optB88-vdW predicts that orthorhombic SnGeHf$_2$O$_8$ [Cmm2, No. 35] has a hole mass (harmonic mean over directions) of 1.942 m_e.